| crystal | space group | functional | energy of formation [eV per atom] |
|---|---|---|---|
| In2Si4O11 | P-1 | rev-vdW-DF2 | -2.4 |